Simulation summary

When an AgScO2(11-20)/ZnO(10-10) junction, lattice match 3 is calculated with r2SCAN+rVV10 with HSE06 band edges, the valence band discontinuity ΔEv (positive if higher in AgScO2) is 0.271 eV and the conduction band discontinuity ΔEc (positive if higher in AgScO2) is 1.27 eV.
We ran r2SCAN+rVV10 on CuInO2(01-12) with a Cu2HgSiS4(110) overlayer and found that its work of separation W_sep is 0.617 J m⁻², its shortest nearest-neighbour distance across the interface is 2.60 Å and its potential step due to the interface dipole is 0.300 eV.
When a Te(10-10)/BaS(100) junction is calculated with r2SCAN+rVV10 with HSE06 band edges, the valence band discontinuity ΔEv (positive if higher in Te) is 1.32 eV and the conduction band discontinuity ΔEc (positive if higher in Te) is -1.34 eV.
We ran r²SCAN on Hf2NiGa3 [R-3m] and found that its first-step magnesium uptake by weight of starting material is 1.3 %.